r2SCAN+rVV10 gives the band of the O-H stretch of weakly hydrogen-bonded OH bonded to Ru and Si (one mode per cell) at the reacting site after the step O-Ru(EtCp)* + N2H4 → O-Ru(NHNH2)* + EtCpH (earlier: Ru(EtCp)(dmpd) binds at O-H and loses dmpd as Hdmpd; dmpd = 2,4-dimethylpentadienyl) on α-cristobalite SiO2(101) surface with 4.9 single silanol groups per nm² (cell area 1.6 nm²) (remark: not checked against measurements; the product may have lower forms) an infrared intensity (per cell, field normal to the surface) of 0.6 km/mol. r2SCAN+rVV10 gives the band of the free N-H stretch of hydrogen-bonded NH2 bonded to Si (the higher in wavenumber of 2 such; one mode per cell) at the reacting site after the step N-HfCl(NH2)2* + NH3 → N-Hf(NH2)3* + HCl (earlier: HfCl4 binds at N-H and loses Cl as HCl, then NH3 replaces the grafted group's Cl with NH2, releasing HCl (twice)) on β-Si3N4(0001) with surface densities of 6.0 nm⁻² for NH2 and 6.0 nm⁻² for NH (cell area 1.5 nm²) (remark: not checked against measurements; the product may have lower forms) an infrared intensity (per cell, field normal to the surface) of 1.6 km/mol. r2SCAN+rVV10 gives the band of the bend of SiH bonded to three Si (2 modes per cell) at the reacting site after the step H2O(g) → OH* + H* (at the two atoms of one dimer (bare Si and bare Si)) on Si(001)-2×1 surface without adsorbates (cell area 2.4 nm²) (remark: not checked against measurements; the product may have lower forms) an infrared intensity (per cell, field normal to the surface) of 0.6 km/mol. r2SCAN+rVV10 gives the band of the bend of OH bonded to two Al (the 3rd highest in wavenumber of 4 such; one mode per cell) at the reacting site after the step O-H* + HfCl4 → O-HfCl3* + HCl on amorphous Al2O3 surface model (OH coverage = 7.2 nm⁻²) (cell area 1.1 nm²) (remark: not checked against measurements; one small patch, and a learned potential made the glass; other bonds also changed, which the equation doesn't show; the product may have lower forms) an infrared intensity (per cell, field normal to the surface) of 17 km/mol.